Q: What does rVV10 give for Y4SeS2 (R-3m)?
A: The K0 is 73 GPa.

Task: estimate the PET-OMat-S (machine-learned potential) result for Mn4NiAl5 (P4/mmm).
Answer: K0 144 GPa

Q: What does MACE-MPA-0 (machine-learned potential) give for CoPt2Zn (P4mm)?
A: The K0 is 190 GPa.

Task: estimate the GGA-PBEsol result for Cs2PbF6 (Fm-3m).
Answer: K0 13 GPa

Q: What does GGA-PBEsol give for Mg2Pt9Ir (P4/mmm)?
A: The K0 is 239 GPa.

Q: What does MACE-MPA-0 (machine-learned potential) give for Mo4Cu3 (Fmmm)?
A: The K0 is 204 GPa.

Task: estimate the GGA-PBEsol result for Ti2WP2 (P4/mbm) (at the lattice parameters of Ti2WB2).
Answer: K0 443 GPa

Task: estimate the MACE-MPA-0 (machine-learned potential) result for MnPd5Si (P4/mmm).
Answer: K0 150 GPa

Task: estimate the PET-OMAD-S (machine-learned potential) result for GaAl4P4As (R3m).
Answer: K0 79 GPa

Q: What does PET-MAD-S 1.6 (machine-learned potential) give for MgSn2PbTe4 (P2/m) (at the lattice parameters of MgSn2CdTe4)?
A: The K0 is 51 GPa.

Q: What does SevenNet-l3i5 (machine-learned potential) give for Ir5Pd (Cmmm)?
A: The K0 is 313 GPa.

Task: estimate the r²SCAN result for HgCu8 (I4/mmm).
Answer: K0 148 GPa

Q: What does PET-OMat-S (machine-learned potential) give for LuRh2Ni (P4/mmm)?
A: The K0 is 155 GPa.

Q: What does PET-OMAD-S (machine-learned potential) give for HfZr5N5 (C2/m)?
A: The K0 is 213 GPa.

Task: estimate the GGA-PBEsol result for In4AlP4Sb (Imm2) (at the lattice parameters of In4AlAs4Sb).
Answer: K0 42 GPa

Task: estimate the r²SCAN result for MoFeCoGe (F-43m).
Answer: K0 230 GPa

Task: estimate the EAM (force field) result for Zr2Ag (Cmmm).
Answer: K0 106 GPa

Q: What does HSE give for AuInSTe (R3m)?
A: The K0 is 23 GPa.

Task: estimate the HSE result for Ti4AlC2O (P-6m2).
Answer: K0 187 GPa

Q: What does HSE give for RbBrF2 (R-3m) (on the lattice of CsBrF2)?
A: The K0 is 6 GPa.

Task: estimate the r²SCAN result for Ag7Cd (Fm-3m).
Answer: K0 100 GPa

Task: estimate the EAM (force field) result for MoNi2 (P6/mmm).
Answer: K0 130 GPa

Task: estimate the PET-OMat-S (machine-learned potential) result for CaTlInPbCl6 (R3).
Answer: K0 21 GPa

Task: estimate the EAM (force field) result for Ti7W5 (Cmmm).
Answer: K0 179 GPa

Task: estimate the PET-OMat-S (machine-learned potential) result for Nb3Ir3Ge2Si (P-62m).
Answer: K0 224 GPa

Q: What does GGA-PBEsol give for Li2ZnSiS4 (I-4)?
A: The K0 is 48 GPa.

Q: What does GGA-PBEsol give for Ag4SnSb (P4mm)?
A: The K0 is 89 GPa.

Q: What does SevenNet-l3i5 (machine-learned potential) give for La5KS8 (I-4)?
A: The K0 is 64 GPa.

Task: estimate the GGA-PBEsol result for ytterbium dichloride (Pnnm).
Answer: K0 27 GPa

Task: estimate the PET-MAD-S 1.6 (machine-learned potential) result for MgZrCd (P4/nmm) (remark: doubtful: it relaxed to a cell whose proportions differ from the given one's by over 8%).
Answer: K0 60 GPa

Q: What does GGA-PBEsol give for LaMoSbO6 (P312)?
A: The K0 is 120 GPa.

Q: What does PET-OMat-S (machine-learned potential) give for CeCoAl4 (Cmcm)?
A: The K0 is 86 GPa.